First-principles data

cubic zinc selenide, H_i center, defects of charge +1, ignoring scattering from mobile carriers by PBEsol (partly with r2SCAN force constants) + T-matrix and Boltzmann transport (remark: the same calculation in r2SCAN missed its lab check on dopants that give free carriers; the defect's scattering is probably a little low; rough, as an atom is too loosely held to be harmonic) => phonon thermal conductivity at 300 K and a defect density of 1 × 10¹⁷ cm⁻³ 18.1 W/(m·K), κ_lat(300 K) at a defect concentration of 1×10¹⁸ cm⁻³ 17.8 W/(m·K), 300 K lattice thermal conductivity at a defect density of 1E19 cm-3 15.5 W/(m·K), κ_latt(300 K) at a defect concentration of 1×10²⁰ cm⁻³ 9.82 W/(m·K), phonon thermal conductivity at 300 K and a defect density of 1 × 10²¹ cm⁻³ 3.94 W/(m·K)